[HISS] NbRh5(100) surface [Cmmm, no. 65], slab thickness = 3.8 Å: electronic DOS in a window of about ±0.2 eV centered on the Fermi energy = 0.810 states/eV per atom
[MACE-MPA-0 (machine-learned potential)] SrAlGa5 [P4mm]: average volume per atom = 21.6 Å³/atom
[HSE] tetragonal scheelite BVO, S_O, 3.12% S doping: theoretical largest eigenvalue gap in the neighborhood of the Fermi level = 2.812 eV, theoretical occupied-unoccupied gap = 2.812 eV
[LC-ωPBE] monoclinic wolframite scandium niobate, Ag_Nb, 1 out of 4: theoretical occupied-unoccupied gap = 7.328 eV
[PET-OMat-S (machine-learned potential)] Y2NiAl4Si2 [I4/mmm, no. 139]: Hill-averaged shear modulus GH = 55.81 GPa, E_Hill = 139.4 GPa, elastic modulus C11 = 156.6 GPa, elastic modulus C12 = 63.08 GPa, elastic modulus C13 = 51.53 GPa, elastic modulus C33 = 188.7 GPa
[LDA] Pt9Zn2Sn [P4/mmm, no. 123], Au_Pt (site 1 of 4), 1 out of 18 (remark: doubtful: it includes the strain energy of another functional's geometry): ΔE_sub = 0.46 eV
[r²SCAN] IrRh2Al4 [Cmmm, no. 65]: unit-cell parameter a = 5.774 Å, cell parameter along the b axis = 8.468 Å, c = 4.214 Å, ρ = 8.155 g/cm3, mean nearest-neighbour distance = 2.558 Å, avg. distance from Rh to its 12 NNs = 2.679 Å
[HSE03] InBP2 [P3m1], Cd substituting for In (site 1 of 2), 1 in 8: electronic DOS in a window of about ±0.4 eV centered on the Fermi energy = 0.098 states/eV per atom
[GGA-PBEsol] SrCu2SnSb2 [P-3m1, no. 164], neutral Sn_Sr, supercell size: 24 atoms (remark: doubtful): electronic DOS in a window of about ±0.4 eV centered on the Fermi energy = 0.255 states/eV per atom
[r²SCAN+D3(BJ)] Zn7Al(100) surface [I4/mmm, no. 139], slab thickness = 3.9 Å: workfunction = 4.28 eV
[r²SCAN] WNi2 [P6/mmm], neutral W-on-Ni antisite, 36-atom cell, Ni-rich: formation enthalpy = 1.82 eV
[PBEsol+DMFT] Fe4CoGe2 [R-3m, no. 166], neutral Ge_Fe (next to 1 Co, 9 Fe and 4 Ge), supercell size: 28 atoms: highest long-lived on-site d-electron moment in the paramagnetic (PM) phase = 2.152 Bohr magnetons, largest instantaneous d-shell magnetic moment = 2.493 Bohr magnetons